compound	symmetry	functional	cell volume per atom [Å³ per atom]
cesium lithium cadmium sulfide (CsLiCdS2)	P3m1	DFT-r2SCAN	26